Simulation summary

* structure no. 280280 of silicon in the +2 charge state, with addition of 2 oxygen and 1 sulfur and removal of 1 silicon atom(s): our DFT code (PBEsol) energy difference ΔE with respect to the starting configuration -0.74 eV
* Au on Pd(100), at 490 K and 100 ML/s: VASP (PBE) adatom diffusion barrier on a flat terrace 0.601 eV, downward interlayer diffusion barrier 0.497 eV, common logarithm of the number of islands per square centimeter 12.75, bare seed fraction at 1 ML 3.80 %, fraction of atoms intermixed into the seed by exchange 0.4 %
* triclinic Tl8Si3Te3Se7 [P-1]: r²SCAN+rVV10 atomic volume 31.2 Å3/atom
* LuBiCl6 [R-3]: r²SCAN+rVV10 ΔHf -1.90 eV/atom
* Li2PtSb [F-43m]: r2SCAN meta-GGA density ρ 8.75 g/cm³, energy relative to competing phases -20 meV/atom, atomisation energy per atom 3.58 eV/atom, D(EF) 0.30 per eV per atom
* monoclinic NaBaBO3 [C2/m]: r2SCAN meta-GGA theoretical bandgap 4.48 eV
* cubic ThN2H2 [Pa-3], (111) facet: r²SCAN+rVV10 surface energy per unit area 0.81 J/m^2
* monoclinic LiBiO3 [C2/m], (001) facet: HSE06, with the vacuum from r²SCAN+rVV10 HSE06 ionization potential 8.04 eV, HSE06 electron affinity of the most stable surface 5.52 eV
* monoclinic K2BaTe2 [C2/m]: r²SCAN+rVV10 atomic volume 45.3 Å3/atom
* In4As3Sb (strain: −1.2%): VASP (HSE06, coarse mesh) log10(direct Auger coefficient Cn) -25.54 cm⁶/s, log₁₀ of the direct h-h-e Auger–Meitner coefficient Cp -25.87 cm⁶/s, height of the lowest side valley (X or L) 0.926 eV
* hexagonal BeCo2O4 [P63mc]: HSE06 hybrid DFT theoretical direct gap Eg^dir 3.89 eV
* orthorhombic Ni4SnGe3 [Pmn21], carbon interstitial: r2SCAN meta-GGA binding energy for single-C insertion -3.20 eV, partial atomic volume of a single added C atom 12.0 Å^3, change in total magnetic moment of the cell on adding one C atom 0.00 μ_B
* MoS2: monolayer MoS2 with 3 O added, structure 32a305: our DFT code (PBEsol) energy difference ΔE with respect to the starting configuration 0.61 eV
* cubic CaPt3B [Pm-3m], (211) facet: r²SCAN+rVV10 surface energy per unit area 1.27 J/m^2
* Sb dissolved in Ir at 800 °C: PBEsol energies in the five-frequency model activation energy for solute diffusion 4.05 eV
* MgO: MgO with 2 B and 1 H added, and 2 Mg removed, in charge state +1, structure 68efa6: our DFT code (PBEsol) energy difference ΔE with respect to the starting configuration 0.56 eV
* Hf in LAU-type silica with 0 Ge: our DFT code (PBE-D4) Eb(H2O) 77.3 kJ mol⁻¹, density ρ 2.16 g/cm³, maximum free sphere diameter Df 2.9 Å
* rhombohedral Sr2AsI [R-3m], hydrogen interstitial: r²SCAN+rVV10, against HSE06's band edges donor energy level below the bottom of the conduction band 0.82 eV, acceptor ionisation energy (EA − EV) 1.28 eV, depth of the defect's deepest level from the nearer band edge 0.82 eV
* trigonal NiPdBi2 [P-3m1]: r2SCAN meta-GGA density ρ 11.56 g/cm³, energy relative to competing phases 30 meV/atom, atomisation energy per atom 3.46 eV/atom, D(EF) 0.57 per eV per atom
* NaBiF4 [P4/mmm]: r2SCAN meta-GGA ΔHf -2.75 eV/atom
* NaHf4Rh3Au2 [P4/mmm]: r2SCAN meta-GGA magnetic moment per atom 0.00 μB/atom
* Zr7Pd13 [C2/m]: r2SCAN meta-GGA theoretical bandgap 0.00 eV
* rhombohedral AcAgO2 [R-3m]: r2SCAN meta-GGA magnetic moment per atom 0.00 μB/atom
* Tl impurity in Ir at 800 °C and +1.5 GPa: PBEsol barriers and modes in the five-frequency model (remark: positive pressure is hydrostatic tension) log₁₀ solute diffusivity (cm²/s) -21.48
* Ga31In5N36 containing calcium as an impurity: HSE06 multiphonon capture (equal parabolas, linear coupling) plus radiative capture log10 of the hole-capture rate coefficient -5.27 cm³/s
* LiCuO2 [C2/m]: DD-r²SCANH with spin-orbit coupling theoretical bandgap 2.29 eV
* orthorhombic AcRuSn2 [Cmcm]: r2SCAN meta-GGA magnetic moment per atom 0.00 μB/atom
* La2Ni2Cd [Cmmm], (041) surface, no spin: r²SCAN+rVV10 vacuum work function 2.92 eV
* tetragonal Pd4Hg [I4/m], (121) facet: RPBE DFT-RPBE adsorption energy E_ads of O 1.52 eV, adsorption energy of OH calculated with the RPBE functional 0.82 eV, RPBE adsorption energy of O relative to that of OH 0.70 eV
* hexagonal Hf5GaGe3 [P63/mcm]: r2SCAN meta-GGA density ρ 11.91 g/cm³, energy relative to competing phases 52 meV/atom, atomisation energy per atom 5.82 eV/atom, D(EF) 0.54 per eV per atom
* trigonal NiZr2S4 [P-3m1]: r2SCAN meta-GGA atomic volume 19.4 Å3/atom
* O–Ge pair in 8-µm-thick silicon with a doping concentration of 3×10¹⁴ cm⁻³: VASP (PBE, one k-point) first trap energy level (ET − EV) 0.694 eV, energy distance from the last level up to the conduction band 0.461 eV, log10 dark current -15.7 A/cm²